bare Mo(110), surface Mo atom (bonded to 10 Mo, and to C of the adsorbate; level with the adsorbate-free surface's top heavy atom; one of 2 alike) beside intact adsorbed benzotriazole, coverage 0.89 per nm²
functional: r2SCAN ΔSCF on r2SCAN+rVV10 geometries
remark: its lab check passed, but had no case like this
Fermi-referenced Mo 3d5/2 XPS binding energy calibrated to a single measured peak: 227.63 eV
Mo 3d5/2 relative binding energy (substrate line set to zero): -0.27 eV
initial-state contribution to the Mo 3d5/2 core-level shift relative to the substrate peak: -0.18 eV
final-state (screening) contribution to the Mo 3d5/2 binding energy shift from the substrate line: -0.09 eV

Ru in P63/mmc, free-standing 1.15 nm diameter [10-10] nanowire, 36 atoms per repeat
functional: RPBE on rescaled r2SCAN geometries
remark: functionals differ widely on its moments
maximum atomic magnetic moment: 0.64 μ_B
lowest site magnetic moment (largest moment taken as positive): -0.02 μ_B
net magnetic moment per 36-atom cell (sum of atomic moments): 4.02 μ_B

(OH + H)/Si(100)-(2×1) (one pair per dimer, all OH on one side of the row), surface Si atom (bonded to O and 2 Si, and to Cl of the adsorbate; 1.5 Å below the adsorbate-free surface's top heavy atom) beside reacted Cl2 (split into 2 × Cl (on Si)), adsorbed at an areal density of 0.85/nm²
functional: PBEsol ΔSCF on r2SCAN+rVV10 geometries
remark: other products may be lower
silicon 2p3/2 ionisation energy referred to the adsorbate-free surface's vacuum level after calibration against a single measured line: 105.36 eV
Si 2p3/2 relative binding energy (substrate line set to zero): 1.65 eV

the gas-phase ion-pair formation e⁻ + Ni(CO)3(py) → Ni(CO)2(py)⁻ + CO⁺ + e⁻, py: pyridine
functional: PBE0-D3(BJ)//ωB97X-D3(BJ)
remark: not checked against measurements
thermochemical threshold at 0 K: 14.33 eV

antiparallel bilayer of PtS2 on GaS sliding from AbbA BaC to AbbA CbA stacking, site order bottom to top, uppercase = anion, coherently strained layers
functional: optB86b-vdW
remark: not checked against measurements
a: 3.567 angstrom
change in the electrostatic potential discontinuity, top-side minus bottom-side vacuum: -103.2 mV
reversible 2D polarisation P⊥ (half the absolute change in perpendicular dipole moment per unit area): 0.457 pC/m

TiBr₂⁺ + Br + 2e⁻ channel in electron ionization of gaseous TiBr₃
functional: r2SCAN-D4//ωB97X-D3(BJ)
remark: not checked against measurements
thermochemical threshold at 0 K: 11.82 eV

bare tungsten(110), reaction Hf(NMe2)4 → Hf(NMe2)3* + NMe2* (Hf(NMe2)4 = tetrakis(dimethylamido)hafnium) at a full inhibitor layer of ethanol (bound by EtOH → C2H5O* + ½ H2; 6.7 per nm²), less one molecule per cell,, 1.48 nm² surface unit cell
functional: optB88-vdW//r2SCAN+rVV10
remark: not checked against measurements; from a constrained structure, not a true saddle; the reference layer relaxed to a lower form
transition-state energy relative to the separated reactants: 2.26 eV
TS energy on the inhibited surface relative to that on the uninhibited surface, each at its best site: 5.22 eV

cobalt disilicide in No. 225, C1 (fluorite) crystal structure
functional: r2SCAN meta-GGA
Bader charge of Si (on the site beside 4 Co and 6 Si): 0.61 e
Bader charge of Co (on the site beside 8 Si): -1.23 e

iridium monosilicide(102) in No. 62, outer planes as cut: Ir/Ir/Si/Ir at depths of 0.0/0.5/1.1/1.4 Å, axes: 5.6 × 3.3 × 6.3 Å
functional: optB88-vdW//rev-vdW-DF2
remark: not checked against measurements
surface energy σ (at mid-range chemical potentials): 2.37 J/m2

first-order saddle point along the gas-phase silylation pathway from SiCl₄ + SiH₂Cl₂ to SiHCl₂SiCl₃ + HCl, singlet reaction channel
functional: ωB97X-D3(BJ)
magnitude of the imaginary wavenumber: 1061 cm⁻¹
Si–H bond length (additional bond between the reactants): 1.69 angstrom
Mayer bond order of the extra silicon–hydrogen bond connecting the two reactant fragments: 0.30
total Hirshfeld charge of the reactant 1 fragment: -0.13 e

a-GaZnO (Ga:Zn = 1:2), O atom (bonded to 4 Zn; 2.94 Å from the defect) at an O vacancy holding one H (charge +1; as H on metal; the missing O was bonded to 4 Zn; nearest metals Zn at 1.8 Å, Zn at 2.0 Å, Zn at 2.5 Å, Zn at 3.0 Å and Ga at 3.0 Å)
functional: HSE06 on r2SCAN geometries
remark: such values missed their lab check; a learned potential made the glass
¹⁷O quadrupole coupling constant (C_Q): 2.33 MHz

wurtzite GaN in P63mc, Mg on Ga's site next to a vacancy of Ga, charge -1, spin 3/2, about C1 symmetry, nucleus: Ga with 4 N at 1.89 to 1.96 Å, 1.89 Å from the atom with the most spin
functional: PBEsol on HSE06 geometries
remark: the isotropic part lacks core polarization
A_iso(⁶⁹Ga): -32.6 MHz
dipolar hyperfine coupling T(⁶⁹Ga) (A∥ = A_iso + 2T): 0.59 MHz

solid Sn(C4H9)2(C4H6S2) (C4H9 has SMILES [CH2-]CCC, C4H6S2 has SMILES CC([S-])=C(C)[S-]), crystalline molecular solid, P1̄ symmetry, primitive-cell Z = 4
functional: rev-vdW-DF2
remark: this method missed its lab check on differences between like compounds; this functional's sublimation energies depend on the pseudopotentials
static sublimation energy without vibrational contributions: 137.1 kJ/mol
estimated sublimation enthalpy ΔH_sub at 298 K (static ΔE_sub − 2RT): 132.1 kJ/mol
E(unrelaxed isolated molecule) − E(crystal per molecule): 165.9 kJ/mol
energy change upon gas-phase geometry optimization of a molecule extracted from the crystal: -28.8 kJ/mol

hydroxylated α-Al2O3(0001), with 15.3 bridging OH per nm², surface O atom (bonded to H and Al, and to Al of the adsorbate; donating 2 H bonds to O; 0.2 Å above the adsorbate-free surface's top heavy atom) beside intact adsorbed AlMeCl2, coverage 0.73 per nm²
functional: PBEsol ΔSCF on r2SCAN+rVV10 geometries
remark: its lab check passed, but had no case like this
oxygen 1s ionisation energy referred to the adsorbate-free surface's vacuum level after calibration against a single measured line: 536.58 eV
O 1s relative binding energy (substrate line set to zero): 2.24 eV

splitting of a free CHF₂OCH₃ molecule into neutral CH₃OCHF and F fragments, parent molecule: difluoromethyl methyl ether
functional: CCSD(T)//ωB97X-D3(BJ)
remark: not checked against measurements
bond dissociation energy at 0 K: 5.32 eV

(101) surface of α-cristobalite SiO₂ with a single-silanol density of 4.9 nm⁻², C atom (in C7H11NZr; bonded to 3 H and N; one of 2 alike) of the adsorbed product of the step O-Zr(C5H5)(NMe2)2* + H → O-Zr(C5H5)(NMe2)* + HNMe2 (earlier: ZrCp(NMe2)3 binds at O-H and loses NMe2 as HNMe2), adsorbed at an areal density of 0.61/nm²
functional: HSE06 ΔSCF on r2SCAN+rVV10 geometries
remark: not checked against measurements; the product may have lower forms
XPS chemical shift of C 1s relative to carbon bonded to 3 H and N in gaseous cyclopentadienyl tris(dimethylamino)zirconium: -0.44 eV